Calculated properties

Within PBE0-D3(BJ)/SMD//B3LYP-D4, Zr–O bond cleavage in Zr(OH)3-OZr(OH)3 (a cluster model of ZrO2) by H2SO4 in aqueous solution (reactants plus 3 explicit H2O, preformed etchant complex conc. 1 M, incoming group attaches to the metal first) (remark: this method missed its lab check; the metal has fewer neighbors than in many solids, so may react far more easily than its film; the metal may hold too few waters; ωB97M-V's barriers on metals are below measured ones; forms with a further bridge, which can be much lower, were left out) is found to have a log10 of the Eyring rate per bond in s⁻¹ (25 °C, 1 mol/L of preassociated etchant) of 4.9.
polar orthorhombic (Pca21) Hf0.75Zr0.25O2 with La on 6.25% of the cation sites and compensating vacancies on 1.56% of the O sites (zero stress, one Hf23Zr7La2O63 SQS supercell, coherent switching, oxygen moving across the cation planes, Pbcm pathway) was studied in GGA-PBEsol (remark: not checked against measurements), where its switching barrier equals 145.5 meV per formula unit, its energy of the reversed state relative to the start, with the dopants left in place equals 4.5 meV per formula unit and its spontaneous polarization (half the charge switched along c) equals 66.0 μC/cm².
the aqueous-phase hydrolysis of the Si-Ge linkage by water in the Si(GeH3)(OH)2-GeH3 cluster representing SiGe (associative route in pure H₂O, 4 explicit waters in addition to the reactants) was studied in ωB97M-V/SMD//B3LYP-D4 (remark: this method missed its lab check), where its electronic energy of the product complex relative to the separated reactants equals -132.0 kJ/mol.
ZrCl4/SiHCl3/H2 thermal ALD of ZrSi2 on the Si-terminated ZrSi2(021) surface (axes c < a < b) (doses: 10 Pa for 2 s then 100 Pa for 10 s then 100 Pa for 10 s, with 5 s purges) was studied in a mean-field microkinetic model on RPBE//rev-vdW-DF2 (worse than guessing on published processes) (remark: this model missed its lab check; some by-products' volatility is assumed; saturation is unsure, as dense layers rebuild the surface; no growth of ZrSi2; that may be false, as this functional puts deposition too far uphill), where its net Si growth per cycle (400 °C) equals 0.00 atoms/nm² and its net Zr growth per cycle (400 °C) equals 0.00 atoms/nm².
Within HSE06 band edges on the r²SCAN+rVV10 line-up, a short-circuited CoSi2(001)/Hf0.5Zr0.5O2(001)/CoSi2(001) capacitor with a ferroelectric Pca2_1 film and Si-terminated electrodes (8 cation planes thick, ordered alloy, fluorite-type CoSi2 strained to fit the film, abrupt single-domain model, polarization counted from cubic fluorite, with 1/2 O removed for each outermost cation at its top interface, polarized away from the top interface) (remark: this method missed its lab check; the electrode is strained by up to 5.1%) is found to have an electron barrier (interface that the polarization points away from) of 2.19 eV, an electron barrier (interface that the polarization points toward) of 2.02 eV, a hole barrier (interface that the polarization points away from) of 3.57 eV and a hole barrier (interface that the polarization points toward) of 3.74 eV.
The nearest metal to an H on metal at interstitial H (charge -1) in amorphous In-Zn mixed oxide with a molar In-to-Zn ratio of 5:1 was studied in LAK ΔSCF on r²SCAN geometries (remark: not checked against measurements; a learned potential made the glass; some sites include a lasting rearrangement of the glass; most sites probably have a lower form), where its scatter (1σ) of the core-level Zn 2p binding-energy shift (over 5 sites where that is Zn) equals 0.18 eV.
The solute element Pd at the (111)-oriented free surface of Cu (Fm-3m) (close-packed A step (square microfacet), unreconstructed vicinal (557) surface, terrace width 12.4 Å, one Pd per 7.6 Å of step length) was studied in RPBE on rescaled PBEsol geometries (remark: the same calculation in r2SCAN+rVV10 missed its lab check; the binding is too near zero to tell its sign), where its binding energy to the step (from its best terrace site to its best step site, positive if it gathers at steps) equals 0.03 eV, its change in the step energy per length (on moving the Pd from the terrace to the step) equals -3 meV/Å, its log10 of the ratio of its best step site's occupancy to its best terrace site's (dilute Boltzmann estimate at 25 °C) equals 0.5, its log10 of the ratio of its best step site's occupancy to its best terrace site's (dilute Boltzmann estimate at 200 °C) equals 0.3 and its log10 of the ratio of its best step site's occupancy to its best terrace site's (dilute Boltzmann estimate at 400 °C) equals 0.2.
Boron trapped by the silicon vacancy in VSi2 (P6_222) (vacancy creation plus B insertion beside 5 Si and 5 V, B2H6 dissociating to supply B and give off H2, removed Si at the pure element's chemical potential) was studied in r²SCAN+rVV10 on rescaled r²SCAN geometries (remark: not checked against measurements), where its solution energy (without zero-point energy) equals 1.36 eV and its solution energy (with zero-point energy from r2SCAN) equals 0.97 eV.